Calculations on Zn and Si co-doped wurtzite Al0.75Sc0.25N (2.08% and 2.08% of cation sites, respectively) (fully relaxed, single Al34Sc12SiZnN48 SQS) with r2SCAN meta-GGA (remark: not checked against measurements) yield a lattice parameter a of 3.219 angstrom and a unit-cell edge c of 5.025 angstrom.

With r2SCAN+rVV10, we obtain for a rutile cell of 8 TiO2 formula units with 2 Ti replaced with Y and 2 H inserted interstitially (lowest arrangement found, stress-free, space group Ima2, the ideal rutile cell's axes a ≤ b) (remark: not checked against measurements) a lattice parameter a of 4.754 angstrom, a b lattice parameter of 4.754 angstrom, a cell parameter along the c axis of 3.128 angstrom, a unit-cell volume per formula unit (V/Z) of 35.22 Å^3 and a max. cell-angle deviation from 90° of 4.8 degrees.

With DFT (PBEsol), we obtain for wurtzite AlN with Ca on 4.17% of the cation sites and O on 4.17% of the anion sites (stress-free, one quasi-random Al46Ca2N46O2 cell) (remark: not checked against measurements) a lattice parameter a of 3.138 angstrom and a unit-cell edge c of 4.999 angstrom.

With r2SCAN+rVV10, we obtain for polar o-HfO2 with 6.25% of the cations replaced by Ce ((111) film, equibiaxial strain +3%, one SQS realization, cell contents Hf30Ce2O64) (remark: not checked against measurements) a lattice parameter a of 5.324 angstrom, a unit-cell parameter b of 5.116 angstrom and a unit-cell edge c of 5.123 angstrom.

With r2SCAN+rVV10, we obtain for polar o-ZrO2 with 12.5% of the cations replaced by Gd and 3.12% of the O sites left vacant as compensation ((001) film, equibiaxial strain 0%, one SQS realization, cell contents Zr28Gd4O62) (remark: not checked against measurements; a more distorted form of the stress-free polar phase is lower) a lattice parameter a of 5.293 angstrom, a unit-cell parameter b of 5.110 angstrom and a unit-cell edge c of 5.168 angstrom.

Calculations on rutile TiO2 ((101) film clamped to the lattice of RhO2, space group P21/c, the ideal rutile cell's axes) with DFT-LDA (remark: not checked against measurements) yield a lattice parameter a of 4.574 angstrom, a b lattice parameter of 4.428 angstrom, a cell parameter along the c axis of 2.930 angstrom, a unit-cell volume per formula unit (V/Z) of 29.67 Å^3 and a max. cell-angle deviation from 90° of 1.1 degrees.

Calculations on AuGa2 (space group Fm-3m) with RPBE yield a lattice parameter a of 6.2821 angstrom. When it is measured, a = 6.06 Å (C1 (fluorite or antifluorite type)).

Calculations on GaN in the zinc blende structure with beryllium occupying 18.8% of the cation sites and compensating vacancies at 6.25% of the nitrogen sites (fully relaxed, single Ga39Be9N45 SQS) with r2SCAN meta-GGA (remark: not checked against measurements) yield a lattice parameter a of 4.439 angstrom.